Sn3Si2CGe4 (No. 5) was studied in GFN1-xTB (tight binding), where its mixing energy relative to Si5CGe4 and Sn5CGe4 in the I-4 structure equals -88.07 meV/atom.
Within DFT (PBEsol), IrCoGe2 (No. 123) is found to have a volume of 13.2 Å³/atom.